compound, space group, system, theory, remark, result, lab value
hexagonal LiPt2Sn, P63/mmc, +0.75% biaxial strain in the (0001) plane, r²SCAN, -, length of lattice vector a 4.499 Å; c 8.100 Å; theoretical density 12.06 g/cc; average nearest-neighbor distance 2.683 Å; minimum first-shell distance around Li 2.690 Å; distance from lithium to the furthest atom in its first coordination sphere 3.294 Å, -
KBiO2, P4mm, -, r2SCAN+D4, -, heat of formation -1.31 eV per atom, -
alpha-tin, Fd-3m, -, RPBE, -, DOS within ~0.2 eV of E_F 0.087 states/eV per atom, -
orthorhombic Na5LiS6, Amm2, -, r²SCAN, -, orientationally averaged effective hole mass (harmonic average) 0.967 mₑ, -
orthorhombic AuMn2VO4, Pmmm, -, DFT-LDA, -, V/N 10.8 Å³ per atom, -
hcp iridium, P63/mmc, -2% biaxial strain in the (0001) plane, LAK, -, DOS within ~0.2 eV of E_F 1.123 states/eV per atom; E(ε) − E(0) 21.61 meV atom⁻¹; half-trace of the in-plane stress tensor (compression negative) -12.07 GPa, -
rhombohedral ErNbC2, R-3m, -, PET-OMat-S (machine-learned potential), -, V/N 13.1 Å³ per atom, -
AlTaO4, P-4m2, -, MACE-MPA-0+D3(BJ) (machine-learned potential), -, heat of formation -2.96 eV per atom, -
hydrophilite (calcium chloride), -, -, PW91, -, wavenumber of the lowest-lying optical phonon at the Brillouin zone centre (negative if imaginary) 25.55 cm^-1; average ε_∞ 2.752; directionally averaged long-wavelength refractive index 1.659, "refractive index = 1.605 (hydrophilite, at 589 nm)"
trigonal ordered Cd0.5Hg0.5Se0.5Te0.5, P3m1, -, Stillinger-Weber (force field), -, Voigt–Reuss–Hill shear modulus 20.36 GPa; E_VRH 53.35 GPa; C11 74.38 GPa; C12 33.24 GPa; C13 31.49 GPa; C33 80.99 GPa, -
tetragonal La2PbGeO6, I4/m, -, GGA-PBE, -, heat of formation -2.28 eV per atom, -
IrPtO4, P-3m1, +0.8% biaxial strain in the (0001) plane, PBE+D3(BJ), -, V/N 12.0 Å³ per atom, -
tetragonal TaWGe2, P4/mmm, -, r²SCAN, without LO-TO splitting, top zone-centre optical mode 260 cm^-1, -
rhombohedral MgCo4O8, R3m, -, MACE-MPA-0 (machine-learned potential), -, V/N 10.5 Å³ per atom, -
AuCu2Sn, Amm2, -0.5% biaxial strain in the (001) plane, GGA-PBE, -, DOS within ~0.2 eV of E_F 0.289 states/eV per atom; E(ε) − E(0) 0.209 meV atom⁻¹; half-trace of the in-plane stress tensor (compression negative) -0.263 GPa, -
rutile-type cobalt fluoride, -, -, GGA-PBEsol, doubtful, theoretical minimum vertical band gap 0.324 eV, -
rhombohedral ordered Ga0.6In0.4N, R-3m, -, r²SCAN, -, V/N 10.7 Å³ per atom, -
In2GaNAs2, Imm2, -, PET-OMat-S (machine-learned potential), -, V/N 22.4 Å³ per atom, -
Si3Ge5, P-43m, -, GW (G₀W₀@PBE), -, theoretical bandgap energy 0.96 eV, -
MgSnN2, P3m1, -, r²SCAN, -, V/N 14.0 Å³ per atom, -
hexagonal Cd3B2Si3C2, P-6m2, -, AM05, -, DOS within ~0.2 eV of E_F 0.245 states/eV per atom, -
rhombohedral Au4Li, R-3m, -0.5% biaxial strain in the (0001) plane, GGA-PBE, -, length of lattice vector a 2.872 Å; c 35.88 Å; theoretical density 15.45 g/cc; average nearest-neighbor distance 2.778 Å; minimum first-shell distance around Au 2.716 Å; distance from gold to the furthest atom in its first coordination sphere 3.068 Å, -
KYS2, R-3m, -, GGA-PBE, -, wavenumber of the lowest-lying optical phonon at the Brillouin zone centre (negative if imaginary) 99.08 cm^-1; average ε_∞ 4.772; directionally averaged long-wavelength refractive index 2.184; linear birefringence (e-ray index minus o-ray index) -0.283, -
Li2Ag, P6/mmm, -, PET-OMat-S (machine-learned potential), -, heat of formation -0.18 eV per atom, -
tetragonal niobium dioxide, I4/mmm, -, HSE03, -, theoretical bandgap energy 0.00 eV, NbO2 (I41/a): band gap = 0.88 eV
orthorhombic Ta2CrFe3, Cmcm, -, GGA-PBE, -, largest local spin magnetic moment μ_spin 0.620 Bohr magnetons, -
monoclinic ordered Sn0.25Si0.25Ge0.5O2, P2/m, -, PBEsol+D3(BJ), doubtful: the differences between the cells may be largely numerical noise or rounding, orientationally averaged effective hole mass (harmonic average) 1.451 mₑ, -
orthorhombic Ti2CuAl, Pmmm, -, PET-OMat-S (machine-learned potential), -, V/N 15.2 Å³ per atom, -
hexagonal-diamond germanium, -, -, AM05, -, wavenumber of the lowest-lying optical phonon at the Brillouin zone centre (negative if imaginary) 50.20 cm^-1, -
trigonal In3PAsSb, P3m1, -, GGA-PBEsol, -, V/N 29.3 Å³ per atom, -
cubic dicobalt phosphide, Fm-3m, on the lattice of Ir2P, GGA-PBE, -, theoretical bandgap energy 0.00 eV, -
W2MoSi6, C222, +0.5% biaxial strain in the (010) plane, GGA-PBEsol, -, length of lattice vector a 4.599 Å; unit cell dimension b 7.914 Å; c 6.626 Å; theoretical density 8.706 g/cc; average nearest-neighbor distance 2.568 Å; minimum first-shell distance around Mo 2.576 Å, -